{"compound": "the gas-phase ligand exchange RuH3(O)F + SiH4 → RuH4(O) + SiH3F", "method": "ωB97M-V//ωB97X-D3(BJ)", "remark": "not checked against measurements; a species has a lower, rearranged form", "ΔH‡ (298 K, singlet path, vs. separated reactants) [kJ/mol]": 17.0}
{"compound": "ligand swap between SiH₂Cl₂ and Si(CH₃)₃(N(CH₃)₂) in the gas phase, forming SiHCl₂N(CH₃)₂ + SiH(CH₃)₃", "method": "PW6B95-D3(BJ)//ωB97X-D3(BJ)", "remark": "not checked against measurements; part of the path wasn't followed, so the barrier may be higher", "ΔH‡ (298 K, singlet path, vs. separated reactants) [kJ/mol]": 82.9}
{"compound": "gas-phase addition MoO2Cl2 + SiCl(CH3)3 → MoO(Si(CH3)3(O))Cl3", "method": "ωB97M-V//ωB97X-D3(BJ)", "remark": "not checked against measurements", "ΔH‡ (298 K, singlet path, vs. separated reactants) [kJ/mol]": 85.9}
{"compound": "gas-phase protolysis WHCp2Cl + HCl → WCp2Cl2 + H2", "method": "ωB97M-V//ωB97X-D3(BJ)", "remark": "this method missed its lab check on activation energies", "ΔH‡ (298 K, singlet path, vs. separated reactants) [kJ/mol]": 135.9}
{"compound": "gas-phase abstraction Rh(EtCp)(CO)2 + O → Rh(cyclo[C(CH2CH2)CHCHCHCH])(CO)2 + OH", "method": "r2SCAN-D4//ωB97X-D3(BJ)", "remark": "the same calculation in ωB97M-V missed its lab check on activation energies; the saddle lies below the separated products", "activation enthalpy at 298 K relative to the separated reactants on the triplet surface [kJ/mol]": -72.7}
{"compound": "the gas-phase silylation WO2Cl2 + SiHCl3 → WO2(SiCl3)Cl + HCl", "method": "ωB97M-V//ωB97X-D3(BJ)", "remark": "not checked against measurements", "ΔH‡ (298 K, singlet path, vs. separated reactants) [kJ/mol]": 186.6}
{"compound": "gas-phase proton-transfer reaction TaCl₅ + HBr → TaBrCl₄ + HCl", "method": "PW6B95-D3(BJ)//ωB97X-D3(BJ)", "remark": "the same calculation in ωB97M-V missed its lab check on activation energies", "ΔH‡ (298 K, singlet path, vs. separated reactants) [kJ/mol]": 12.9}
{"compound": "gas-phase reaction between SiCl(CH₃)₃ and atomic Br yielding SiCl(CH₂)(CH₃)₂ and HBr by abstraction", "method": "CCSD(T)//ωB97X-D3(BJ)", "remark": "the same calculation in ωB97M-V missed its lab check on activation energies; the saddle lies below the separated products; a lower saddle may exist; its basis overbinds saddles with such heavy atoms, so the barrier is probably too low", "ΔH‡(298 K) relative to separated reactants on the doublet surface [kJ/mol]": 51.4}
{"compound": "gas-phase proton-transfer reaction Pt(CH₃)₂(CO)₂ + CH₃CH₂OH → Pt(CH₃CH₂O)(CH₃)(CO)₂ + CH₄", "method": "ωB97M-V//ωB97X-D3(BJ)", "remark": "this method missed its lab check on activation energies", "ΔH‡ (298 K, singlet path, vs. separated reactants) [kJ/mol]": 162.3}
{"compound": "protolysis of Ru(Et)Cp(CO)2 with HBr in the gas phase, yielding Ru(C₂H₅)Br(CO)₂ + CpH", "method": "r2SCAN-D4//ωB97X-D3(BJ)", "remark": "the same calculation in ωB97M-V missed its lab check on activation energies", "ΔH‡ (298 K, singlet path, vs. separated reactants) [kJ/mol]": 97.4}
{"compound": "gas-phase proton-transfer reaction Ta(CH₃)₃Cl₂ + HCOOH → Ta(HCOO)(CH₃)₂Cl₂ + CH₄", "method": "PW6B95-D3(BJ)//ωB97X-D3(BJ)", "remark": "the same calculation in ωB97M-V missed its lab check on activation energies", "ΔH‡ (298 K, singlet path, vs. separated reactants) [kJ/mol]": 7.3}
{"compound": "gas-phase proton-transfer reaction RuCl₃F + HF → RuCl₂F₂ + HCl", "method": "ωB97M-V//ωB97X-D3(BJ)", "remark": "this method missed its lab check on activation energies; the saddle lies below the separated products; a ground state's spin is unsure", "activation enthalpy at 298 K (from separated reactants, quintet path) [kJ/mol]": 33.1}
{"compound": "the gas-phase protolysis Ta(CH3)2Cl2F + HF → Ta(CH3)Cl2F2 + CH4", "method": "PBE0-D3(BJ)//ωB97X-D3(BJ)", "remark": "the same calculation in ωB97M-V missed its lab check on activation energies", "ΔH‡ (298 K, singlet path, vs. separated reactants) [kJ/mol]": 9.9}
{"compound": "the gas-phase reaction MoO2(acac)2 + cyclo[NHSiH2NHSiH2] → MoO2(cyclo[NSiH2NHSiH2])(acac) + Hacac", "system": "second reactant: a molecular model of a silazane ring of two Si; surface modeled: silicon nitride; Hacac: acetylacetone (enol), acac: acetylacetonate", "method": "r2SCAN-D4//ωB97X-D3(BJ) (ωB97X-V for some structures)", "remark": "not checked against measurements; the saddle lies below the separated products; a structure keeps a stray imaginary mode", "ΔH‡ (298 K, singlet path, vs. separated reactants) [kJ/mol]": -0.2}
{"compound": "reaction NiCl₂(g) + SiH₂Cl₂(g) → Ni(SiHCl₂)Cl(g) + HCl(g)", "method": "CCSD(T)//ωB97X-D3(BJ)", "remark": "not checked against measurements; its basis overbinds saddles with such heavy atoms, so the barrier is probably too low", "activation enthalpy at 298 K relative to the separated reactants on the triplet surface [kJ/mol]": 110.7}
{"compound": "gas-phase ligand-exchange reaction AlH(CH₃)₂ + BBr₃ → AlH(CH₃)Br + BBr₂CH₃", "method": "PBE0-D3(BJ)//ωB97X-D3(BJ)", "remark": "not checked against measurements", "ΔH‡ (298 K, singlet path, vs. separated reactants) [kJ/mol]": -3.1}
{"compound": "gas-phase protolysis MnCp2 + HBr → MnCpBr + CpH", "method": "PW6B95-D3(BJ)//ωB97X-D3(BJ)", "remark": "the same calculation in ωB97M-V missed its lab check on activation energies; a ground state's spin is unsure", "activation enthalpy at 298 K (from separated reactants, sextet path) [kJ/mol]": 5.7}
{"compound": "gas-phase abstraction W((CH3)3CN)2(N(CH3)2)2 + H → W((CH3)3CN)2(CH3NCH2)(N(CH3)2) + H2", "method": "PBE0-D3(BJ)//ωB97X-D3(BJ)", "remark": "the same calculation in ωB97M-V missed its lab check on activation energies", "ΔH‡(298 K) relative to separated reactants on the doublet surface [kJ/mol]": -1.9}
{"compound": "oxidative addition of HF to Rh(C₂H₄)₂(acac) in the gas phase, giving RhH(C₂H₄)₂(acac)F", "system": "acac: acetylacetonate", "method": "PBE0-D3(BJ)//ωB97X-D3(BJ)", "remark": "the same calculation in ωB97M-V missed its lab check on activation energies", "ΔH‡ (298 K, singlet path, vs. separated reactants) [kJ/mol]": 153.0}
{"compound": "gas-phase oxidative addition RhCp + HF → RhHCpF", "method": "r2SCAN-D4//ωB97X-D3(BJ)", "remark": "the same calculation in ωB97M-V missed its lab check on activation energies", "activation enthalpy at 298 K relative to the separated reactants on the triplet surface [kJ/mol]": -7.9}
{"compound": "the gas-phase protolysis In(CH3)Cl2 + HCl → InCl3 + CH4", "method": "r2SCAN-D4//ωB97X-D3(BJ)", "remark": "the same calculation in ωB97M-V missed its lab check on activation energies", "ΔH‡ (298 K, singlet path, vs. separated reactants) [kJ/mol]": 35.8}
{"compound": "gas-phase proton-transfer reaction W(CH₃O)₂Br₃ + CH₃OH → W(CH₃O)₃Br₂ + HBr", "method": "ωB97M-V//ωB97X-D3(BJ)", "remark": "this method missed its lab check on activation energies; the saddle lies below the separated products; strong spin-orbit coupling is left out", "ΔH‡(298 K) relative to separated reactants on the doublet surface [kJ/mol]": -10.0}
{"compound": "gas-phase proton-transfer reaction MoO₂Br₂ + PH₃ → MoO₂(PH₂)Br + HBr", "method": "PBE0-D3(BJ)//ωB97X-D3(BJ)", "remark": "the same calculation in ωB97M-V missed its lab check on activation energies", "ΔH‡ (298 K, singlet path, vs. separated reactants) [kJ/mol]": 100.7}
{"compound": "gas-phase proton-transfer reaction Al(C₂H₅)₂(CH₃O) + CH₃OH → Al(C₂H₅)(CH₃O)₂ + C₂H₆", "method": "CCSD(T)//ωB97X-D3(BJ)", "remark": "the same calculation in ωB97M-V missed its lab check on activation energies", "ΔH‡ (298 K, singlet path, vs. separated reactants) [kJ/mol]": -16.9}
{"compound": "gas-phase oxidative addition Mo(EtCp)2 + NH3 → MoH(EtCp)2(NH2)", "method": "r2SCAN-D4//ωB97X-D3(BJ)", "remark": "the same calculation in ωB97M-V missed its lab check on activation energies", "ΔH‡ (298 K, singlet path, vs. separated reactants) [kJ/mol]": 48.5}
{"compound": "gas-phase abstraction SiH(N(CH3)2)3 + NH2 → Si(N(CH3)2)3 + NH3", "method": "PW6B95-D3(BJ)//ωB97X-D3(BJ)", "remark": "the same calculation in ωB97M-V missed its lab check on activation energies", "ΔH‡(298 K) relative to separated reactants on the doublet surface [kJ/mol]": 2.2}
{"compound": "gas-phase protolysis Ti(N(CH3)2)2Cl2 + N2H4 → Ti(N(CH3)2)(NH2NH)Cl2 + HN(CH3)2", "method": "PBE0-D3(BJ)//ωB97X-D3(BJ)", "remark": "the same calculation in ωB97M-V missed its lab check on activation energies", "ΔH‡ (298 K, singlet path, vs. separated reactants) [kJ/mol]": 15.2}
{"compound": "the gas-phase silylation Ru(CH2CHCH2)2(cod) + Si2H6 → Ru(CH2CHCH2)(SiH3)(cod) + SiH3CH2CHCH2", "system": "cod: 1,5-cyclooctadiene", "method": "PBE0-D3(BJ)//ωB97X-D3(BJ)", "remark": "not checked against measurements; part of the path wasn't followed, so the barrier may be higher; a far lower saddle may exist", "ΔH‡ (298 K, singlet path, vs. separated reactants) [kJ/mol]": 112.8}
{"compound": "SiH₃N(CH₃)₂ + Ga(CH₃)₃ → SiH₂(CH₃)(N(CH₃)₂) + GaH(CH₃)₂ (ligand exchange, gas phase)", "method": "r2SCAN-D4//ωB97X-D3(BJ)", "remark": "not checked against measurements", "ΔH‡ (298 K, singlet path, vs. separated reactants) [kJ/mol]": 60.0}
{"compound": "gas-phase reaction Mo(MeCp)(CO)(NO) + SiF(OH)(OSiH3)2 → MoH(OSiF(OSiH3)2)(MeCp)(CO)(NO)", "system": "second reactant: a molecular model of a silanol beside a fluoride; surface modeled: silica", "method": "ωB97M-V//ωB97X-D3(BJ)", "remark": "not checked against measurements", "ΔH‡ (298 K, singlet path, vs. separated reactants) [kJ/mol]": -29.7}
{"compound": "gas-phase ligand-exchange reaction SiF₄ + BCl₃ → SiClF₃ + BCl₂F", "method": "CCSD(T)//ωB97X-D3(BJ)", "remark": "not checked against measurements", "ΔH‡ (298 K, singlet path, vs. separated reactants) [kJ/mol]": 124.7}
{"compound": "the gas-phase protolysis TaI5 + (CH3)3CNH2 → Ta((CH3)3CNH)I4 + HI", "method": "PBE0-D3(BJ)//ωB97X-D3(BJ)", "remark": "the same calculation in ωB97M-V missed its lab check on activation energies", "ΔH‡ (298 K, singlet path, vs. separated reactants) [kJ/mol]": 31.3}